ωB97X-D3(BJ) gives gaseous FeCl3⁺ (quintet, cation of: iron trichloride) (remark: a ground state's spin is unsure) a shortest central atom–ligand distance d(Fe–Cl) of 2.053 angstrom, a max. central atom-ligand distance d(Fe-Cl) of 2.161 angstrom, a θ_min(Cl–Fe–Cl) of 78 degrees and a maximum bond angle θ(Cl-Fe-Cl) of 141 degrees.